- LiMg₂Pt(1 1 0) slab in Fm3̄m, t_film = 11.3 Å: r2SCAN workfunction 3.85 eV
- SrMgHf₂O₆ in I4̄2m: PBEsol mh* (harmonic average over directions) 1.069 m_e
- In₃GaP₃As in Cm, cadmium atom occupying an indium lattice site (site 2 of 3), 1/12 substitution: PET-OMAD-S+D3(BJ) (machine-learned potential) energy of substitution 0.73 eV
- In₂AlSb₃(112̄0) slab in P3m1, t_film = 6.8 Å: PBEsol VBM depth below vacuum 4.73 eV